First-principles data

Within r2SCAN+rVV10, Ba2ScGaS5 (Cmc21, no. 36) (remark: without LO-TO splitting) is found to have a highest phonon wavenumber at q = 0 (without LO–TO splitting) of 395 cm⁻¹.
Within r2SCAN and r2SCAN+rVV10, ordered Sn0.75Ge0.25Se (Pm, no. 6) (remark: signs depend on the cell's orientation) is found to have a linear electrooptic coefficient r33 (electronic only) of 0.32 pm/V, a linear electrooptic coefficient r11 (electronic only) of -0.73 pm/V, a linear electrooptic coefficient r62 (electronic only) of -1.78 pm/V, a linear electrooptic coefficient r31 (electronic only) of -0.28 pm/V, a linear electrooptic coefficient r51 (electronic only) of -0.18 pm/V and a linear electrooptic coefficient r23 (electronic only) of -0.42 pm/V.
Holes in SrTiN2 (P4/nmm) was studied in HSE06 + SOC, where its largest ratio of power factor to scattering time at 300 K equals 34 ×10¹⁰ W/(m K² s), its largest ratio of power factor to scattering time at 600 K equals 82 ×10¹⁰ W/(m K² s) and its largest ratio of power factor to scattering time at 900 K equals 120 ×10¹⁰ W/(m K² s).
Within r2SCAN, Ca3Si2O7 (Ima2) is found to have a lattice vibrational free energy at 50 K of 80 meV per atom, a lattice vibrational free energy at 100 K of 79 meV per atom, a lattice vibrational free energy at 200 K of 71 meV per atom, a lattice vibrational free energy at 298 K of 57 meV per atom, a lattice vibrational free energy at 600 K of -20 meV per atom and a lattice vibrational free energy at 1000 K of -175 meV per atom.